crystal & space group & case & functional & remark & result \\
\hline
Mo & Im$\bar{3}$m & ordered substitutional alloy with Mn occupying 1/16 of the Mo sites, neutral Mo15Mn cell of symmetry Pm-3m & DFT (PBEsol) & may be of another magnetic state & average cell edge a reduced to the host unit cell 3.115 angstrom \\
As1 Ga1 & F$\bar{4}$3m & ordered substitutional alloy with Sn occupying 1/8 of the Ga sites, neutral Ga7SnAs8 cell of symmetry F-43m & DFT (PBEsol) & - & average cell edge a reduced to the host unit cell 5.750 angstrom \\
Ge & Fd$\bar{3}$m & ordered substitutional alloy with O occupying 1/16 of the Ge sites, neutral Ge15O cell of symmetry Imm2 & RPBE & - & average cell edge a reduced to the host unit cell 5.897 angstrom; mean b-axis length of the host's cell 5.760 angstrom; average c-axis length normalized to the host unit cell 5.760 angstrom; mean interaxial angle α in the host-cell setting 88.69 degrees \\
Ru & P6$_{3}$/mmc & ordered substitutional alloy with Li occupying 1/16 of the Ru sites, neutral Ru15Li cell of symmetry P-6m2 & r2SCAN meta-GGA & - & average cell edge a reduced to the host unit cell 2.700 angstrom; average c-axis length normalized to the host unit cell 4.246 angstrom \\
W & Im$\bar{3}$m & ordered substitutional alloy with Re occupying 1/16 of the W sites, neutral W15Re cell of symmetry Pm-3m & RPBE & - & average cell edge a reduced to the host unit cell 3.191 angstrom \\